Calculations on CuCrP₂Se₆ [C2, monoclinic] with HSE06 yield a theoretical direct band gap of 1.57 eV.

Calculations on silicon-site gallium in GeSiO₄ [P3₁21, trigonal] with the study of a defect (r2SCAN, against HSE06's band edges, with one trapped carrier's self-interaction removed) yield a defect formation energy (DFE) with EF at the center of the band gap, under defect-favoring growth conditions of 1.23 eV.

Calculations on the (211) surface of MgZrGa2 [P4/mmm] with r2SCAN yield a work function Φ of 3.77 eV.

Calculations on lead-site thallium in Pb₃TiO₅ [P2₁, monoclinic] with the study of a defect (r2SCAN, against HSE06's band edges, with one trapped carrier's self-interaction removed) yield a defect formation energy (DFE) with EF at the center of the band gap, under defect-favoring growth conditions of -0.01 eV.

With r2SCAN, we obtain for Si3P4 [I-42m] a D_calc of 2.59 g cm⁻³, a ΔE vs. competing phases of 21 meV per atom and a cohesion energy of 4.09 eV atom⁻¹.

Calculations on Y₃VO₆ [R3̄, rhombohedral] with r2SCAN (remark: the magnetic order is undecided) yield a magnetization M of 0.20 μB/atom.

With r2SCAN, we obtain for TiTc₂Sb [Fm3̄m, cubic] a theoretical electronic band gap of 0.00 eV.

Calculations on Ti₅Rh₆In [P2/m, monoclinic] with r2SCAN+rVV10 yield a D_calc of 9.03 g cm⁻³, a ΔE vs. competing phases of 11 meV per atom, a cohesion energy of 5.97 eV atom⁻¹ and a N(EF) of 0.47 per eV per atom.

Calculations on TmNiSn(210) [Pnma, orthorhombic] (NSP calculation) with r2SCAN+rVV10 yield a surface energy of 1.56 J/m2.

With r2SCAN+rVV10, we obtain for Ba₁₅WP₄₈ [P1, triclinic] a bulk modulus B of 44 GPa.

Calculations on the (011) surface of SrNdNi2Ge4 [Amm2] (no spin) with r2SCAN yield a surface energy of 1.05 J/m2.

With r2SCAN, we obtain for the (01-18) surface of MgSn2O3 [R-3] a surface energy of 0.06 J/m2.